[hybrid DFT (HSE06)] germanium vacancy close to the Ge(001)/Al₂O₃ interface, on the Ge side, 4.7 Å from interface 1 (Al₂O₃ on the top (001) face of Ge), site with 4 Ge nearest neighbors (remark: one site in one model; a metastable level; not converged with the cell's size; this method missed its lab check): vertical level above valence band of Ge (charge 0 to -1) = 0.16 eV, relaxation energy after the vertical transition (charge 0 to -1) = 0.10 eV, vertical level above valence band of Ge (charge -1 to 0) = -0.03 eV, relaxation energy after the vertical transition (charge -1 to 0) = 0.09 eV, mass-weighted displacement ΔQ between the charge states (0/-1) = 3.4 amu^½ Å
[hybrid DFT (HSE06)] oxygen vacancy (V_O) in the vicinity of the HfO₂/Ge(001) interface, 0.2 Å into the amorphous HfO2 from interface 2, the lower (001) face of Ge against HfO2, at a site bonded to 2 Ge + 1 Hf (remark: one site in one model; one charge is only metastable; this method missed its lab check; includes rebonding): vertical level above valence band of Ge (charge -2 to -1) = 0.07 eV, relaxation energy after the vertical transition (charge -2 to -1) = 0.73 eV, mass-weighted displacement ΔQ between the charge states (-1/-2) = 24.6 amu^½ Å
[hybrid DFT (HSE06)] •Ge≡Ge3 defect near the GeO₂/Ge(110) interface, in the germanium, 0.9 Å away from interface 1 (remark: one site in one model; one charge is only metastable; this method failed its lab check on Si and SiC): vertical level above valence band of Ge (charge +1 to 0) = 0.08 eV, relaxation energy after the vertical transition (charge +1 to 0) = 0.31 eV, mass-weighted displacement ΔQ between the charge states (+1/0) = 4.4 amu^½ Å